Computed values

Formula, Symmetry, System, Theory, Computed energy gap [eV], measured
orthorhombic tridymite (silicon dioxide), C2221, +0.5% biaxial strain parallel to (001), DD-RSH-CAM, 10.99, unstrained SiO2 (phase not stated): band gap = 9.0 eV (indirect)
SrPdTe, F-43m, on the lattice of CaPdTe, GW (G0W0 from r²SCAN), 1.16, -
Cu3MoTi4, P4/mmm, -, HSE06, 0.00, -
CdRhF6, R-3, -, mBEEF, 0.46, -